Simulation summary

Q: What does DD-RSH-CAM give for an I_Te center in rhombohedral GeTe (remark: a further charge may be stable; this method missed its lab check)?
A: The maximum stable charge state, q_max is 1 e and the minimum stable charge state is 0.00 e.

Q: What does unimolecular rate theory on ωB97M-V//PBE0-D3(BJ) give for gaseous WOF (10 Pa mixed with 100 Pa of N2) (remark: this method missed its lab check on main-group rates; spin-orbit coupling is treated only roughly; a ground state's spin is unsure)?
A: The log10 of the upper-bound overall first-order rate of one-step unimolecular decomposition in s⁻¹ at 100 °C is -68.4, the log10 of the upper-bound overall first-order rate of one-step unimolecular decomposition in s⁻¹ at 200 °C is -51.9, the log10 of the upper-bound overall first-order rate of one-step unimolecular decomposition in s⁻¹ at 300 °C is -41.2 and the log10 of the upper-bound overall first-order rate of one-step unimolecular decomposition in s⁻¹ at 400 °C is -33.7.

Q: What does PBE0-D3(BJ)//ωB97X-D3(BJ) give for the gas-phase dissociation ZrCp2Cl → ZrCpCl + Cp (remark: not checked against measurements)?
A: The ΔE_diss(0 K) is 4.41 eV.

Q: What does r2SCAN give for a Si_i center in 4H-SiC (spin-polarized, total moment 1 μB at charge state +1 and 0 μB at charge state 0) (remark: a lower state was found; one charge is never the lowest (negative U); such values missed their lab check)?
A: The Franck–Condon shift d_FC in charge state +1, from the geometry of charge state 0 is 0.40 eV, the Huang–Rhys factor on the q = +1 potential energy surface, starting from the q = 0 structure is 6.1, the accepting-mode phonon energy ħΩ for charge state +1, along the +1/0 configuration coordinate is 58 meV, the Franck–Condon shift d_FC in charge state 0, from the geometry of charge state +1 is 0.39 eV, the Huang–Rhys factor on the q = 0 potential energy surface, starting from the q = +1 structure is 5.8 and the accepting-mode phonon energy ħΩ for charge state 0, along the +1/0 configuration coordinate is 59 meV.

Q: What does scalar-relativistic CCSD(T) give for a pair of neutral N and S atoms in vacuum (collision treated classically, repulsive wall only, lowest state found, as a function of relative translational energy) (remark: not checked against measurements)?
A: The transport cross-section σ_tr at E = 100 eV is 2.00 Å², the transport cross-section σ_tr at E = 300 eV is 1.10 Å², the transport cross-section σ_tr at E = 1000 eV is 0.446 Å² and the transport cross-section σ_tr at E = 3000 eV is 0.174 Å².

Q: What does harmonic transition-state theory on RPBE//rev-vdW-DF2 give for the dissociation of adsorbed MoOCl4 into adsorbed MoOCl3 and Cl on Mo(110) (remark: the saddle has no imaginary mode on a rigid slab; it probably has a faster way to split; the saddle is mainly another motion than the bond's breaking)?
A: The log10 of the forward rate constant in s⁻¹ at 200 °C is 12.3, the log10 of the forward rate constant in s⁻¹ at 300 °C is 12.3, the log10 of the forward rate constant in s⁻¹ at 400 °C is 12.3, the log10 of the reverse rate coefficient in s⁻¹ per surface site at 300 °C, for unit coverages of the reacting species is 4.9 and the log10 γ at 300 °C, γ = reaction probability per gas-surface collision is 0.0.

Task: estimate the RPA+rSE@PBEsol//r2SCAN+rVV10 result for MeOH adsorbed on bare Ge(100), with buckled dimers (p(2×2)) (coverage 0.78 per nm², intact) (remark: this method missed its lab check).
Answer: adsorption energy, negative when adsorption is favourable -0.85 eV

Q: What does HSE06 on r2SCAN geometries give for an O atom (neighbours Zn at 1.92 Å (which has 4 O), In at 2.06 Å (4 O), In at 2.16 Å (6 O), Zn at 2.22 Å (5 O); 2.39 Å from the defect) at interstitial H (charge 0; as H on metal; nearest metals Zn at 1.7 Å, In at 2.0 Å, Zn at 2.3 Å, In at 2.8 Å and In at 2.9 Å) in amorphous ternary oxide containing indium and zinc in a mole ratio of 1 to 2 (remark: a learned potential made the glass; the structure isn't a minimum in HSE06; this form is never the stable one in HSE06)?
A: The s-orbital spin population in the atom's PAW sphere is 0.003 electrons and the p spin population ρ_p inside the atom's PAW sphere is 0.110 electrons.

Task: estimate the r2SCAN+rVV10 result for the SnS-type phase of monolayer SnS (at +4% strain along the zigzag axis with the other axis held, uniform polarization reversal at fixed lattice, s is the path length over all atoms) (remark: not checked against measurements).
Answer: energy at reaction coordinate s = 0.12 Å with respect to the initial structure 15.3 meV per 4-atom cell, energy at reaction coordinate s = 0.23 Å with respect to the initial structure 44.6 meV per 4-atom cell, energy at reaction coordinate s = 0.37 Å with respect to the initial structure 73.6 meV per 4-atom cell, energy at reaction coordinate s = 0.48 Å with respect to the initial structure 82.8 meV per 4-atom cell and energy at reaction coordinate s = 0.62 Å with respect to the initial structure 82.7 meV per 4-atom cell

Task: estimate the harmonic transition-state theory on rev-vdW-DF2 result for the reaction CH2NH* → CH2* + NH* on Si-terminated C49-TiSi2(021) (axes a < c < b) (remark: this method missed its lab check on barriers).
Answer: log10 of the reverse rate coefficient in s⁻¹ per surface site at 300 °C, for unit coverages of the reacting species -0.8 and log10 γ at 300 °C, γ = reaction probability per gas-surface collision 0.0

Task: estimate the r2SCAN+rVV10 result for the reaction Si-H + H2O → Si-OH + H2 of one molecule with one Si-H bond in a-SiC:H with 42 at.% H (modeled as Si40C44H60) (for one representative 1.48 Å bond, attacked Si with Si–H 1.48 Å and Si–C 1.85, 1.87 and 1.89 Å, leaving H bonded to 1 Si) (remark: barely checked against measurements; the glass is a bond-switching model; probably about 0.2 eV too low, to judge by coupled cluster on molecules).
Answer: E(TS) − E(free molecule) − E(empty glass) 1.89 eV and E_TS − E(lowest state of the molecule beside the bond) 2.24 eV

Task: estimate the r2SCAN+rVV10 result for a freestanding (11-20)-oriented film of wurtzite GaN (P63mc, 10 cation layers thick) (after adsorption of 3 H2O per 29 Å² on each of the two surfaces) (remark: not checked against measurements; some molecules are loosely bound and turn easily; sensitive to the arrangement of H).
Answer: mean q_Bader of OH bound to 1 cation (face with lower E_vac) -0.66 e

Task: estimate the r2SCAN result for Co on Al's site in alpha-Al2O3 (R-3c).
Answer: minimum Co–O interatomic distance in charge state -2 2.04 Å and off-centre displacement of the Co atom at charge -2 0.06 Å

Q: What does rev-vdW-DF2 give for a 5-layer stack of WS2 in AbA CaC AcA CaC AcA stacking (sites lettered from the bottom, anions in capitals) (remark: not checked against measurements)?
A: The valence band maximum with respect to the top-surface vacuum level is -5.366 eV and the E_CBM w.r.t. the vacuum above the top surface is -4.307 eV.

Task: estimate the ωB97X-D3(BJ) result for gaseous VO(NH2)2⁺ (singlet, cation of: diamidooxovanadium).
Answer: energy of zero-point vibrations 1.528 eV, lowest harmonic frequency 175 1/cm and highest harmonic frequency 3606 1/cm

Task: estimate the rev-vdW-DF2 result for the elementary step Al(CH3O)(CH3)* + * → Al(CH3)* + CH3O* on Al-terminated Al3Ta(110) (remark: this method missed its lab check).
Answer: activation energy from the adsorbed reactant 0.76 eV